First-principles data

C on Si's site near the interface of nitrided SiO2 on the polar faces of 4H-SiC (0.7 Å into 4H-SiC from interface 1, Si face (0001) of 4H-SiC against nitrided SiO2) was studied in DFT-HSE06 (remark: one site in one model; this method missed its lab check), where its +1/0 CTL referenced to the 4H-SiC VBM equals 0.36 eV and its 0/-2 CTL referenced to the 4H-SiC VBM equals 3.12 eV.